Formula & Symmetry & System & Theory & Result \\
\hline
InSbSe4 & C2/m, monoclinic & - & rev-vdW-DF2 & electronic density of states near the Fermi level (within about 0.2 eV) 0.471 states/eV per atom \\
Cs2MoI6 & P-3m1, trigonal & on the lattice of Cs2UI6 & r2SCAN & electronic density of states near the Fermi level (within about 0.2 eV) 0.555 states/eV per atom; spin polarisation of the electronic states near the Fermi level 96.21 %; maximum spin magnetic moment on a single atom 1.945 μB \\
Sr2Pd3CuBi4 & P-4m2, tetragonal & -2.4% uniaxial strain along [100] & r2SCAN & electronic density of states near the Fermi level (within about 0.2 eV) 0.432 states/eV per atom; uniaxial tensile stress (negative in compression) -0.851 GPa \\
Mg3Lu4Ga & P4/mmm, tetragonal & - & LDA & electronic density of states near the Fermi level (within about 0.2 eV) 0.879 states/eV per atom \\
Fe2CoPd & Cmmm, orthorhombic & +1% biaxial strain in the (001) plane & PBEsol & electronic density of states near the Fermi level (within about 0.2 eV) 0.733 states/eV per atom; spin polarisation of the electronic states near the Fermi level -58.49 %; maximum spin magnetic moment on a single atom 2.818 μB; E_strained − E_unstrained 2.266 meV per atom; mean in-plane normal stress in the tension-positive convention 3.142 GPa \\
NbIrCo2 & Amm2, orthorhombic & -2% uniaxial strain along [010] & mBEEF & electronic density of states near the Fermi level (within about 0.2 eV) 0.713 states/eV per atom \\
MgScS2 & R-3m, rhombohedral & - & SCAN & electronic density of states near the Fermi level (within about 0.2 eV) 0.421 states/eV per atom; average Fermi velocity 4.639 10⁵ m/s \\
WTi2Si2C5 & R3m, rhombohedral & - & PBEsol & electronic density of states near the Fermi level (within about 0.2 eV) 0.332 states/eV per atom \\
epsilon-Ti2N & P42/mnm & -1.2% biaxial strain in the (110) plane & r2SCAN & electronic density of states near the Fermi level (within about 0.2 eV) 0.444 states/eV per atom; E_strained − E_unstrained 5.785 meV per atom; mean in-plane normal stress in the tension-positive convention -6.198 GPa \\
Re2MoSe4Te2 & P3m1, trigonal & - & rVV10 & electronic density of states near the Fermi level (within about 0.2 eV) 0.632 states/eV per atom \\
SrPdAl3 & I4mm & - & OFR2 & electronic density of states near the Fermi level (within about 0.2 eV) 0.437 states/eV per atom \\
TiMo7 & Cmmm, orthorhombic & -3% biaxial strain in the (100) plane & AM05 & electronic density of states near the Fermi level (within about 0.2 eV) 0.700 states/eV per atom \\